DFT results

[LAK on r²SCAN geometries] amorphous InGaZnO4 of low density (5.24 g/cm³), Zn atom (neighbours O at 1.96, 1.99, 2.03 and 2.05 Å; nearest metal In at 3.16 Å; 2.34 Å from the defect) at an O vacancy (charge +2; the missing O was bonded to 2 In and 2 Zn; nearest metals Zn at 2.3 Å, In at 2.5 Å, Zn at 3.1 Å, Ga at 3.3 Å and In at 3.3 Å) (remark: such values missed their lab check; a learned potential made the glass): quadrupole coupling C_Q of ⁶⁷Zn = 51.4 MHz, field-gradient asymmetry η = 0.03